Calculated properties

α-AlF3(01-12) at the pentacoordinated surface site, reaction Al* + DME(g) → Al(DME)* (DME = 1,2-dimethoxyethane) at a top Al atom (originally bonded to 5 F), 1.92 nm² cell / ωB97M-V//r2SCAN+rVV10 (remark: not checked against measurements) / reaction energy of the ligand's uptake -2.75 eV
fluorine-terminated m-ZrO2(-111) with a F surface density of 18.0 nm⁻², reaction ZrCl* + F* + HCl(g) → ZrCl2* + HF(g) at a top Zr atom (originally bonded to 6 F; already out on the surface, 6.4 Å from its lattice site), in a rebuilt form of the surface, 1.33 nm² cell / RPBE//r2SCAN+rVV10 (remark: not checked against measurements; the surface has many rebuilt forms, and lower ones may exist; the surface is metastable, as it has a lower form) / reaction energy of the ligand's uptake 0.33 eV